First-principles data

We ran GGA-PBEsol on AuIn₄ [Ccce] (biaxially strained by +2% in the (010) plane, cell otherwise fixed) (remark: doubtful) and found that its E(ε) − E(0) is 6.013 meV atom⁻¹.